Calculated properties

compound, system, theory, remark, result
interstitial O at the coincidence interface of tetragonal MoSi2(110) with N-terminated TiN(111), "one solute atom per 0.71 nm², matched at 4:9 surface cells, rotated by 0.1°, TiN strained by 0.9% and 0.6%", r²SCAN, "not checked against measurements; an idealized interface, with no sites tried inside the TiN; the fracture surfaces are metastable", "ΔE_FS of an interstitial solute, bulk MoSi2 site to MoSi2 fracture surface (negative if bound) -4.35 eV"
interstitial nitrogen atom at the commensurate interface between tetragonal MoSi2(110) and the Ta-terminated (0001) surface of WC-type TaN, "A = 0.71 nm² per solute, coincidence lattice of 4:9 surface meshes, azimuthal rotation 0.1°, TaN strained by 2.8% and 2.5%", r²SCAN, "not checked against measurements; an idealized interface, with no sites tried inside the TaN; the host has moments that may be an artifact; the conductor would break within itself first", "ΔE_FS of an interstitial solute, bulk MoSi2 site to MoSi2 fracture surface (negative if bound) -4.69 eV"
t-MoSi2(110)/Si-terminated 3C-SiC(111) coincidence interface containing interstitial F, "A = 0.71 nm² per solute, coincidence lattice of 4:9 surface meshes, azimuthal rotation 0.1°, SiC strained by -2% and -2.3%", r²SCAN, "not checked against measurements; an idealized interface, with no sites tried inside the SiC; includes a transfer of charge that parted faces wouldn't have", "free-surface segregation energy (interstitial, bulk MoSi2 reference, solute on the SiC fracture face, negative = binding) -8.19 eV"